First-principles data

Q: What does r2SCAN give for MgHf₂O₅ (Cmcm)?
A: The lattice parameter a is 3.939 Å, the b is 10.26 Å, the cell parameter along the c axis is 10.36 Å, the theoretical density is 7.315 g/cm³, the average nearest-neighbour interatomic distance is 2.008 Å and the closest atom–atom distance is 1.966 Å.

Task: estimate the r2SCAN result for a neutral V_Ru center in CaRuB (P4/nmm) (24-atom supercell, elemental reference states).
Answer: formation enthalpy 2.83 eV

Task: estimate the WC result for CuP₄ (P2₁/c).
Answer: calculated band-gap energy 0.00 eV

Task: estimate the HSE06+D3(BJ) result for La substituting for Hf (site 1 of 2) in Hf2ZrTaS8 (P2/m) (1 in 4).
Answer: substitution energy 1.40 eV